compound & symmetry & theory & maximum absolute local magnetic moment on Mn (atomic-sphere integration) [Bohr magnetons] \\
\hline
Rb3Zn2MnF9 & P-3m1 & HSE06 & 4.28 \\